crystal; symmetry; theory; average DOS within approximately ±0.2 eV of the Fermi level [states/eV per atom]
PdNi3Sn2Si2; #6; SCAN; 0.407